Simulation summary

fluorosilicate glass (SiOF) with 7% F (modelled as Si36F8O68), reaction Si-F + H2 → Si-H + HF of one molecule with one Si-F bond, at the bond with the lowest transition state found by PBE0-D3(BJ) on r²SCAN+rVV10 geometries (remark: barely checked against measurements; the glass is a bond-switching model; probably about 0.2 eV too low, to judge by coupled cluster on molecules) -> activation barrier (from the molecule's lowest state beside the bond) 2.62 eV
amorphous InGaZnO4, In atom (bonded to 7 O; to 6 O without the defect; 2.65 Å from the defect) at interstitial H (charge -1; as a hydroxyl; nearest metals Zn at 2.5 Å, Zn at 2.6 Å, In at 2.6 Å, In at 2.8 Å and Ga at 2.9 Å) by HSE06 on r²SCAN geometries (remark: such values missed their lab check, which had only other elements; a learned potential made the glass; metals trap two of the electrons, and in HSE06 such forms are almost never as stable as charge +1; includes a lasting rearrangement of the glass) -> quadrupole coupling C_Q of ¹¹⁵In 107 MHz